Computed values

monoclinic AgAuNi6In2 (Cm, no. 8) / r²SCAN / density of states within about 0.4 eV of the Fermi energy: 0.961 states/eV per atom
YSi2 (P6/mmm) / GGA-PBEsol / density of states within about 0.4 eV of the Fermi energy: 0.521 states/eV per atom